First-principles data

When Co substituting for Pd (next to 4 Ni and 8 Pd) in Pd3Ni5 (Pm) (8.33% Co) is calculated with DFT-PBEsol, the density of states within about 0.4 eV of the Fermi level is 1.581 states/eV per atom, the spin polarisation near the Fermi level is -66.88 %, the net spin moment of the cell is 19.53 μB and the largest spin moment on one atom is 1.998 μB.